DFT results

tetragonal Ni₉Sn₂S₂ (No. 119) by r²SCAN → C_abs/V of a small sphere in water (400–700 nm) 23 μm²/μm³, C_abs/V of a small sphere in water (700–1350 nm) 3.8 μm²/μm³
cubic Si₃Cl₈ (trisilicon octachloride) (No. 219) by r2SCAN+rVV10 shifted to the HSE06 gap → long-wavelength refractive index 1.74, ε_inf 3.02, index of refraction at 589 nm 1.77, constringence 35, photon energy hν at the 1 per micron onset of direct absorption 5.90 eV, calculated blueshift of the absorption onset from the bandgap 0.00 eV